compound, functional, remark, thermochemical threshold energy at 0 K [eV]
"gas-phase electron–MoBr₄ collision process yielding the MoBr₃⁺ fragment ion, a neutral Br atom and 2 free electrons", r2SCAN-D4//ωB97X-D3(BJ), not checked against measurements, 11.56
dissociative electron attachment to gas-phase AsClBr yielding AsCl⁻ + Br, r2SCAN-D4//ωB97X-D3(BJ), not checked against measurements, 1.50
ion-pair production in the gas phase (e + NbF₅(NH₃) → NbF₄(NH₃)⁺ + F⁻ + e), B2GP-PLYP-D3(BJ)//ωB97X-D3(BJ), not checked against measurements, 9.23
gas-phase dissociative electron attachment e⁻ + ScCl2(SMe) → ScCl(SMe)⁻ + Cl, ωB97M-V//ωB97X-D3(BJ), not checked against measurements, 3.99
"gas-phase electron–YOF collision process yielding the YF⁺ fragment ion, a neutral O atom and 2 free electrons", PBE0-D3(BJ)//ωB97X-D3(BJ), not checked against measurements, 12.70
the gas-phase dissociative electron attachment e⁻ + AlH2(OSiH3) → AlH2⁻ + SiH3O, CCSD(T)//ωB97X-D3(BJ), not checked against measurements, 4.81
gas-phase ion-pair formation e⁻ + Si(vinyl)3 → Si(vinyl)2⁺ + C2H3⁻ + e⁻, B2GP-PLYP-D3(BJ)//ωB97X-D3(BJ), not checked against measurements, 9.93
gas-phase dissociative electron attachment e⁻ + ZrF4(OMe2) → ZrF4⁻ + Me2O, ωB97M-V//ωB97X-D3(BJ), not checked against measurements, 0.32